Computed values

1. InGaZnO₄ in the amorphous phase, O atom (bonded to 3 In and 1 Ga; 2.95 Å from the defect) at interstitial H (charge +1; as a hydroxyl; nearest metals Ga at 2.5 Å, In at 2.6 Å, In at 2.8 Å, Zn at 2.8 Å and Ga at 2.8 Å): r2SCAN meta-GGA (remark: such values missed their lab check; a learned potential made the glass; the sign means little, as η is near 1) NQCC C_Q for ¹⁷O -4.08 MHz, η (EFG) 0.96